Simulation summary

Task: estimate the r2SCAN + T-matrix and Boltzmann transport result for Cl on N's site in wurtzite GaN (P63mc) (charge +2, no free-carrier scattering, averaged over directions) (remark: this method missed its lab check on dopants that give free carriers; the defect's scattering is probably a little low).
Answer: threshold defect concentration (lowering the lattice thermal conductivity at 300 K by 10%) 6.5e+18 cm⁻³ and threshold defect concentration (lowering the lattice thermal conductivity at 300 K by 50%) 1e+20 cm⁻³

Task: estimate the r²SCAN result for an O atom (bonded to 4 Zn; 2.79 Å from the defect) at interstitial H (charge -1; as H on metal; nearest metals Zn at 1.6 Å, Zn at 1.7 Å, Zn at 2.7 Å, Zn at 3.0 Å and Zn at 3.0 Å) in amorphous InGaZnO_x (In/Ga/Zn molar ratio 1/3/6) (remark: such values missed their lab check; a learned potential made the glass; usually not the lowest form at this charge).
Answer: quadrupole coupling C_Q of ¹⁷O -2.41 MHz and field-gradient asymmetry η 0.66

Task: estimate the LDA result for wurtzite Al0.75Sc0.25N with Ca on 4.17% of the cation sites and O on 4.17% of the anion sites (fully relaxed Al34Sc12Ca2N46O2 supercell, one special quasi-random structure) (remark: not checked against measurements).
Answer: lattice constant a 3.229 Å and lattice constant c 4.946 Å

Q: What does B3LYP-D4/C-PCM with no outer waters give for aqueous [Ga(C2H3N3)(H2O)5]³⁺ (octahedral, singlet, ligand bound by 1 ring N, protonated at ring N; ligand, in any protonation state: 1,2,3-triazole)?
A: The bond length from Ga to the ligand's ring N is 2.016 Å, the shortest bond length from Ga to water is 2.001 Å and the longest bond length from Ga to water is 2.018 Å.

Q: What does HSE06 (partly with r2SCAN force constants) + T-matrix and Boltzmann transport give for Ni on Ga's site in β-Ga2O3 (C2/m) (octahedral Ga site, charge -1, 2 unpaired electrons, no free-carrier scattering, 1e20 defects/cm³) (remark: the same calculation in r2SCAN missed its lab check on dopants that give free carriers; leaves out scattering by the defect's spin or reorientation; the longest shear waves are probably too slow)?
A: The mean phonon-defect scattering rate from the mass change alone (1 THz) is 0.0020 ns⁻¹.

Q: What does r2SCAN+rVV10 give for an unsupported (111) nanosheet comprising 5 cationic layers of m-ZrO2 (P21/c) (exchange of one O for 2 F on both faces, 2 per face per 49 Å² cell) (remark: the same calculation in HSE06 missed its lab check; the k-mesh can miss a band edge)?
A: The ionisation energy (from the bulk band edge, mean of both faces) is 8.46 eV.

Q: What does RPA+rSE@PBEsol//r2SCAN+rVV10 give for SiCl4 adsorbate on 4H-SiC(0001) with a complete Si–H termination layer (molecular adsorption, coverage 1.02 nm⁻²) (remark: not checked against measurements)?
A: The adsorption energy (negative if bound) is -0.25 eV.

Task: estimate the r2SCAN-D4/SMD//B3LYP-D4 result for the H2O2 + GeH2(SiH3)2 reaction yielding GeH2(OOH)(SiH3) + SiH4 in water (undissociated solutes at 1 mol L⁻¹ in pure water, no explicit solvent molecules) (remark: checked against only a few measurements).
Answer: Gibbs energy of reaction at 25 °C 5.2 kJ/mol

Q: What does r2SCAN with HSE06 band edges give for Ag(i) in C (Fd-3m) (remark: a lower state may be missing; not converged with the cell's size; less sure for a partly filled d or f shell; the host's gap may be too narrow)?
A: The transition level above valence band (+1/0) is 2.15 eV, the transition level below conduction band (+1/0) is 3.15 eV, the transition level above valence band (0/-1) is 3.62 eV and the transition level below conduction band (0/-1) is 1.68 eV.

Task: estimate the RPBE on rescaled r2SCAN geometries result for interstitial O in Cu (Fm-3m) (most stable site, O next to 6 Cu, O taken from H2O with release of H2) (remark: the same calculation in r2SCAN missed its lab check on heats of solution).
Answer: solution energy (without zero-point energy) 2.82 eV and solution energy (with zero-point energy from r2SCAN) 2.61 eV

Q: What does RPBE//r2SCAN+rVV10 give for the reaction In* + 3 F* + 2 SiBr4(g) → In vacancy + InFBr2(g) + 2 SiFBr3(g) at a top In atom (originally bonded to 3 O and 3 F) on fluorinated (111) surface of cubic bixbyite In2O3, 3.4 F atoms/nm² (simulation cell with a 1.78 nm² cross-section parallel to the surface) (remark: r2SCAN+rVV10 missed its lab check on which materials etch)?
A: The overall reaction energy per atom removed is 1.37 eV.

Q: What does PBE0-D3(BJ)//ωB97X-D3(BJ) give for the gas-phase dissociative ionization e⁻ + EtOH → CH3CHOH + H⁺ + 2 e⁻ (parent molecule: ethanol)?
A: The thermochemical threshold energy at 0 K is 17.45 eV.

Task: estimate the HSE06 result for self-trapped holes (a peroxide at charge +2) in amorphous In-Ga-Zn oxide (In:Ga:Zn = 1:1:2) (on atoms within a few Å of an O site at the top of the valence band, originally bonded to Zn at 1.93 Å, Zn at 1.97 Å, Zn at 1.98 Å, Zn at 2.04 Å, Fermi level at the conduction band minimum, against the perfect film) (remark: a learned potential made the glass; not checked against measurements, and a related check on crystals missed; one site in one model).
Answer: formation energy (charge +2) 3.47 eV

Q: What does r2SCAN+rVV10 give for the reaction BuPO3H2 → O2P(OH)Bu* + H* (by O-H scission, on the surface's metal atoms; BuPO3H2 = butylphosphonic acid) on bare cubic TaN(100), distorted (cell footprint 1.54 nm²) (remark: a structure isn't fully relaxed; the ideal slab's distortion is peculiar to this cell)?
A: The Bader charge of the reacting O atom at the transition state is -1.43 e and the Bader charge of the reacting H atom at the transition state is 0.28 e.

Q: What does HSE06 give for the (S(Si)–C(i)) defect complex in diamond cubic Si (+1 charge state, S = 1/2, symmetry close to Cs)?
A: The net spin on all the C atoms is 0.57 electrons, the net spin on all the S atoms is 0.01 electrons and the net spin on all the Si atoms is 0.41 electrons.

Task: estimate the r2SCAN+rVV10//rev-vdW-DF2 result for the elementary step Ru(C6H6)(CHD)* → Ru(C6H6)* + CHD* over Ru(0001) (chd: 1,3-cyclohexadiene) (remark: this method puts whole depositions too far uphill).
Answer: reaction energy (each species adsorbed separately) -2.45 eV

Q: What does r²SCAN give for O interstitial near the amorphous SiO2/amorphous InGaZnO4 interface (1.1 Å inside a-InGaZnO4 from interface 2, coordinated by 3 In (q = +2) or by 1 Ga and 2 Zn (q = -2)) (remark: one site in one model; the defect moves or rebonds away from this site; the same calculation in HSE06 missed its lab check)?
A: The effective correlation energy U (charge 0) is 0.79 eV.

Task: estimate the transition-state theory on rev-vdW-DF2//r2SCAN+rVV10 result for the reaction RuCp2 → C10H9Ru* + H* (by C-H scission, with the H going to the surface's N; RuCp2 = bis(cyclopentadienyl)ruthenium) at a full inhibitor layer of butanal (bound by butanal → C4H7O* + ½ H2; 5.6 per nm²) on clean TiN(100) surface (1.78 nm² surface unit cell, gas-phase pressure of 10 Pa) (remark: not checked against measurements; a spectator ligand has slipped on or left its metal; an unconfirmed saddle; its electronic state is in doubt; the inhibitors move aside, over an unknown barrier; with estimated vibrations).
Answer: Arrhenius activation energy of the reaction from the adsorbed state (250 °C) 3.46 eV, log10 of the rate constant of the reaction from the adsorbed state in s⁻¹ (250 °C) -20.6 and log10 of the forward rate per site in s⁻¹, ignoring the reverse reaction (250 °C) -29.0

Task: estimate the r²SCAN result for an In atom (neighbours O at 2.10, 2.14, 2.16 and 2.17 Å; nearest metal Ga at 2.98 Å; 1.85 Å from the defect) at an O vacancy (charge +1; the missing O was bonded to 1 In and 2 Ga; nearest metals Ga at 1.7 Å, In at 1.8 Å, Ga at 2.8 Å, Zn at 3.3 Å and Ga at 3.4 Å) in amorphous InGaZnO_x (In/Ga/Zn molar ratio 1/2/1) (remark: not checked against measurements; a learned potential made the glass; this method's Ga and In couplings were 30 to 70% too small in two measured radicals; the isotropic part lacks core polarization; this form is never the stable one in HSE06).
Answer: isotropic ¹¹⁵In hyperfine coupling 2250 MHz, principal ¹¹⁵In hyperfine value (smallest in size) 2187 MHz, principal ¹¹⁵In hyperfine value (middle in size) 2188 MHz and principal ¹¹⁵In hyperfine value (largest in size) 2374 MHz

Task: estimate the PBEsol result for Al-vacancy-assisted migration of Al-site Zr in fcc Al (path: the lowest for long-range travel) (remark: this method missed its lab check).
Answer: lowest principal value of the saddle's elastic dipole less the ground state's orientation average (positive if it expands the crystal) -4.7 eV, middle principal value of the saddle's elastic dipole less the ground state's orientation average (positive if it expands the crystal) -2.7 eV and highest principal value of the saddle's elastic dipole less the ground state's orientation average (positive if it expands the crystal) 5.9 eV

Q: What does LAK give for α-CTa2 (r2SCAN-relaxed structure)?
A: The product ρλ of resistivity and mean free path (constant mean free path, along a) is 22.6 ×10⁻¹⁶ Ω m², the product ρλ of resistivity and mean free path (constant mean free path, along c) is 18.7 ×10⁻¹⁶ Ω m² and the product ρλ of resistivity and mean free path (constant mean free path, from the conductivity's mean over directions) is 21.1 ×10⁻¹⁶ Ω m².

Task: estimate the harmonic transition-state theory on rev-vdW-DF2 result for the reaction MoHCp2* → MoH(Cp)* + (Cp)* on Si-terminated tetragonal MoSi2(112) (remark: this method missed its lab check on barriers; the surface itself rearranges).
Answer: log10 of the backward rate constant in s⁻¹ (300 °C, per site at unit coverages) -6.7

Task: estimate the LDA on r2SCAN+rVV10 geometries result for an unsupported (010) nanosheet comprising 6 cationic layers of m-HfO2 (P21/c) (NH-for-O exchange at a coverage of 1 per 26 Å² on each surface) (remark: not checked against measurements; sensitive to the arrangement of H).
Answer: magnitude of the difference between its faces' vacuum levels 0.00 eV

Task: estimate the PBE0-D3(BJ)/SMD//B3LYP-D4 with no outer waters and a literature proton hydration energy result for the acid dissociation [WO(O2)(OH)2(H2O)2] ⇌ [WO2(O2)(OH)]⁻ + H⁺ + 2 H2O in water (ligand, in any protonation state: peroxide) (remark: the same calculation in ωB97M-V/SMD missed its lab check; the method's mean absolute error on like measurements is 4.1 log units).
Answer: pKa at 25 °C -2.0